MACE-MPA-0 (machine-learned potential) run on AgAuAl2 [Pm], 1/1 superlattice finished: bulk modulus B0 = 90 GPa
PET-OMAD-S (machine-learned potential) run on Ta3Nb3GaPt [R-3], 2/2 superlattice finished: bulk modulus B0 = 184 GPa
MACE-MPA-0 (machine-learned potential) run on YLuTa2N4 [P-6m2], 2/2 superlattice finished: bulk modulus B0 = 293 GPa
PET-OMat-S (machine-learned potential) run on SrNi2Ge [R-3m] finished: bulk modulus B0 = 69 GPa
MACE-MPA-0 (machine-learned potential) run on Ti2Co4CuRh [P4/mmm], 1/1 superlattice finished: bulk modulus B0 = 209 GPa
PBEsol run on cubic InN finished: bulk modulus B0 = 135 GPa [observed: InN (wurtzite, P63mc): bulk modulus = 126 GPa]
PET-OMat-S (machine-learned potential) run on TiSnS4 [P2221], 2/2 superlattice finished: bulk modulus B0 = 10 GPa
LDA run on TaNi4Zn [F-43m] finished: bulk modulus B0 = 243 GPa